Ti<sub>4</sub>Ge<sub>3</sub> (space group #220) / r²SCAN / magnetic moment per atom 0.00 μB per atom
monoclinic LaBO<sub>3</sub> / r2SCAN+rVV10 / theoretical density 5.18 g cm⁻³ / ΔE vs. competing phases 20 meV per atom / crystal binding energy relative to isolated atoms 7.16 eV/atom [lab value: density = 5.06 g/cm³ (high-temperature monoclinic, directly measured density)]
Hf<sub>2</sub>ZrN(010) surface (space group #65) / r²SCAN / electron work function 3.52 eV
TlPaO<sub>4</sub> (space group #88) / r²SCAN / magnetic moment per atom 0.00 μB per atom
ZnIn<sub>2</sub>SnN<sub>4</sub> (space group #31) / r2SCAN+rVV10 / magnetic moment per atom 0.00 μB per atom
Zr2Nb3AlGeSi2 (space group P41), (110) surface / r²SCAN (remark: on (110), next to Nb and Zr) / dissociative adsorption barrier of gas-phase CH<sub>4</sub> (r2SCAN) 0.07 eV / DFT-r2SCAN transition-state energy for bond cleavage in CH<sub>4</sub> 0.07 eV
YSc<sub>2</sub>AlO<sub>6</sub> (space group #36) / r²SCAN / magnetic moment per atom 0.00 μB per atom
HfV<sub>11</sub>O<sub>18</sub> (space group #1) / r²SCAN / theoretical density 5.57 g cm⁻³ / ΔE vs. competing phases 10 meV per atom / crystal binding energy relative to isolated atoms 6.36 eV/atom / DOS at the Fermi level 0.08 per eV per atom